Simulation summary

rev-vdW-DF2 predicts that the reaction MoO2I2* → MoO2I* + I* on Mo(321) precovered with 10.8 O per nm² (1.11 nm² cell) (remark: this method missed its lab check on clean surfaces' barriers; the layer rearranges into a higher form than its reference, and a lower one may exist) has a transition-state level on the energy profile, with the gas-phase reactant as zero of -3.10 eV and a ΔΔE_TS (covered − clean, each vs. gas phase) of 3.77 eV.
r2SCAN+rVV10//rev-vdW-DF2 gives the reaction Ru(cod)(CO)3* → Ru(cyclo[CCH2CH2CHCHCH2CH2CH])(CO)3* + H* on Ru(0001) precovered with 10.1 H per nm² (1.59 nm² cell, cod: 1,5-cyclooctadiene) (remark: the same calculation in rev-vdW-DF2 missed its lab check on clean surfaces' barriers; the barrier may be far too high, as the path may not begin at the reactant's lowest pose; the search may have missed a lower arrangement of the layer; only an estimate, as no saddle converged) a transition-state level on the energy profile, with the gas-phase reactant as zero of -3.65 eV and a ΔΔE_TS (covered − clean, each vs. gas phase) of 0.78 eV.
RPBE//rev-vdW-DF2 predicts that the reaction Ir(cod)(Cp)* → Ir(cod)* + (Cp)* on Ir(211) precovered with 7.7 NH per nm² (1.82 nm² cell, cod: 1,5-cyclooctadiene) (remark: a lower path may have been missed; DFT didn't follow the whole path) has a transition-state level on the energy profile, with the gas-phase reactant as zero of 3.42 eV.
r2SCAN+rVV10//rev-vdW-DF2 predicts that CH3CH2I* → C2H5* + I* on Cp-precovered Rh(111) (1.9 Cp/nm²) (supercell area of 1.57 nm²) (remark: the same calculation in rev-vdW-DF2 missed its lab check on clean surfaces' barriers; any barrier to entering the layer is left out; the slab's lower magnetic state isn't used) has a transition-state level on the energy profile, with the gas-phase reactant as zero of -0.97 eV.